Simulation summary

BiNa2S2ScSe2 in P2/m was studied in DFT-LDA, where its median energy of the optical transitions equals 3.978 eV.
Hg2Mg2SSe3 in Pm was studied in DFT (r2SCAN), where its median energy of the optical transitions equals 5.029 eV.
Within DFT (PBEsol), S6Se2Sn3Ti in R-3m is found to have a median energy of the optical transitions of 2.965 eV.
Within HSEsol, Ag3AlGa2S6 in P31m (P31m order with 33% unlike pairs) is found to have a median energy of the optical transitions of 5.946 eV.